DFT results

Task: estimate the RPBE result for the (0001) surface of InCu3O2 (space group R-3m) (9.7 Å film).
Answer: electron work function 4.37 eV